DFT results

Crystal; Symmetry; Method; Volume [Å^3/atom]
Cs₄AgI₃; Im-3m; r2SCAN; 48.1
K₃LiGe₂Si₂; Pnma; r2SCAN; 28.9
TaN₂ (tantalum dinitride); C2/m; r2SCAN; 11.6
AlC; R-3m; r²SCAN+rVV10; 10.7
AgInO(AsO₄); P-1; r2SCAN; 13.3
CuMoO₃; P-1; r2SCAN; 13.2
NiGaO₃; Ibca; r²SCAN+U; 9.7
PtSiSb2; Pbcn; r²SCAN+rVV10; 21.8